First-principles data

crystal & space group & system & functional & remark & result \\
\hline
scandium aluminate & R3c & ε = -3.6% along [0001], all other strain components zero & GGA-PBEsol & without LO-TO splitting & ω$_{max}$(Γ) 741 cm-1 \\
Sn$_{2}$ZrTiO$_{6}$ & Pmm2 & - & DFT-LDA & - & calculated minimum direct energy gap 1.486 eV \\